Simulation summary

Crystal & Symmetry & Case & Theory & Remark & Result \\
\hline
wurtzite cadmium selenide & - & Fe_i defect, at the chemical-potential limit giving the lowest formation energy, Δμ(Fe) = 0 eV (elemental reference) & r2SCAN+rVV10 with HSE06 band edges & a lower state may be missing; an unsure finite-size correction; not checked against measurements & formation energy with Fermi level at valence band top (charge +3) -0.01 eV \\
β-Si3N4(0001) terminated with 6.0 NH2 and 6.0 NH groups per nm² & - & reaction N-H* + SiMe4 → N-SiMe3* + CH4 (first ligand exchange), simulation cell of area 1.50 nm² & HSE06-D3(BJ)//r2SCAN+rVV10 with a CCSD(T) cluster correction & r2SCAN+rVV10 missed its lab check on barriers & activation barrier (from the adsorbed state) 2.45 eV; transition-state energy (relative to the separated reactants) 1.98 eV; reverse barrier (from the adsorbed products) 3.24 eV; overall barrier (largest rise from any state to a later one, desorption included) 2.45 eV \\
pristine RuAl(110) & - & ordered monolayer of the amine C10H6F17N (R-NH2 → RNH2*, R = 1H,1H,2H,2H-perfluorodecyl), coverage 2.28 molecules nm⁻², 2 per surface cell & rev-vdW-DF2 & this kind of calculation missed its lab check; r2SCAN+rVV10's magnetism here may be an artefact; such changes were mostly too negative & change in work function on coating -0.96 eV \\
zinc blende AlN with Ga on 8.33% of the cation sites and Lu on 8.33% of the cation sites & - & stress-free, one quasi-random Al40Ga4Lu4N48 cell & HSE06 on r2SCAN+rVV10 geometries & not checked against measurements & energy relative to the wurtzite phase 56.1 meV per formula unit \\
an antiparallel bilayer of MgI2 sliding from AbC AcB to AbC BaC stacking & - & sites lettered from the bottom, anions in capitals & optB86b-vdW & not checked against measurements & lattice constant (fixed at the lone layer's) 4.146 Å; change in the electrostatic potential step (vacuum above minus below) -15.1 mV; switchable 2D polarization (half the magnitude of the change in the vertical dipole per area) 0.067 pC/m; 2D elastic constant C11 of one layer 32.3 N/m; 2D elastic constant C12 of one layer 8.3 N/m \\
solid Ce2(dme)3(hfac)6 & - & ordered representation of a disordered molecular crystal, in space group P21/c, primitive cell containing 2 formula units & rev-vdW-DF2 & - & mean Ce-O bond length 2.543 Å; shortest intermolecular F-H contact 2.39 Å; shortest intermolecular F-C contact 3.12 Å; shortest intermolecular F-F contact 2.83 Å \\
titanium nitride & Fm-3m, cubic & unsupported 1.06-nm-thick nanosheet with (100) faces, made, 5-atomic-layer slab, ordered N adsorption on the top side at a coverage of 5.6 × 10¹⁴ atoms/cm², conduction along [011] at 300 K & PBEsol on rescaled r2SCAN geometries & not checked against measurements & ballistic conductance per width 14.8 G₀/nm; ballistic conductance per cross-sectional area 1.09 ×10¹⁵ S/m²; ratio to the bulk's ballistic conductance per area 0.857; ratio to the bulk's conductivity (at the same constant relaxation time) 0.710; ratio to the clean film's ballistic conductance (along the same crystal direction) 0.837 \\
titanium carbide & Fm-3m, cubic & bound N–vacancy pair, with the vacancy on the Ti site,, 5-fold Ti-coordinated N, matrix C moved away from the lattice positions & PBEsol on rescaled r2SCAN geometries & not checked against measurements; the lowest interstitial has a host atom off its site, which may take a high barrier to reach; in the undisturbed crystal it would dissolve less, bind to vacancies much more strongly and perhaps move faster; the lone vacancy reconstructs, with host C displaced off the lattice sites & binding energy of interstitial N to the vacancy (positive if they attract, without zero-point energy) 2.86 eV; binding energy of interstitial N to the vacancy (positive if they attract, with zero-point energy from r2SCAN) 2.86 eV \\
amorphous SiO2 with surface densities of 2.1 OSi(CH3)3 per nm² and 2.1 OH per nm² & - & one impact of a neutral 50 eV Ar atom, at normal incidence onto a 0 K slab, aimed 0.1 Å from the highest Si, flight line 1.55 Å from H (height 1.8 Å above the top) and 1.67 Å from H (height 1.9 Å above the top) & r2SCAN molecular dynamics & the total energy wasn't well conserved; one trajectory, not a mean; a learned potential made the glass & greatest recoil energy of any of the slab's O atoms 13.64 eV; greatest recoil energy of any of the slab's Si atoms 15.98 eV; greatest recoil energy of any of the slab's H atoms 1.25 eV; greatest recoil energy of any of the slab's C atoms 4.57 eV \\
boron interstitial at the coincident-site interface joining the tetragonal polymorph of MoSi2(110) to the Ti-terminated TiN(111) face & - & area per solute 0.71 nm², supercell with 4:9 surface cells, rotation angle 0.1°, in-plane strains in TiN of 0.9% and 0.6% & r2SCAN & not checked against measurements; an idealized interface, with no sites tried inside the TiN; the conductor would break within itself first & free-surface segregation energy from an interstitial site in bulk MoSi2 (negative if bound) (solute on the TiN fracture surface) -1.31 eV \\
non-crystalline HfF4 & - & ligand transfer F* + AlH(CH3)2 → H* + AlF(CH3)2, which hands H to a top Hf atom (originally bonded to 6 F), cell area 1.39 nm² & HSE06-D3(BJ)//r2SCAN+rVV10 & not checked against measurements; one site of one small amorphous model & adsorption energy before reaction (negative if bound) -1.88 eV; reaction energy (from the separated reactants to the separated products) 0.37 eV; reaction energy (from the separated reactants to the adsorbed products, before desorption) -1.43 eV; desorption energy of the gaseous product 1.80 eV \\
Cl-terminated Si0.5Ge0.5(100)-(2×1) (one Cl per dimer atom) & - & surface Si atom (bonded to 2 Si and Ge, and to O of the adsorbate; 3.4 Å below the adsorbate-free surface's top heavy atom) beside reacted O2 (split into 2 × O (on Si)), surface concentration Γ = 0.82 nm⁻² & r2SCAN on r2SCAN+rVV10 geometries & one random arrangement of the alloy; other products may be lower & Bader charge of Si (ground state) 0.94 e; Bader charge of Si (with the core hole, counting its charge) -0.04 e \\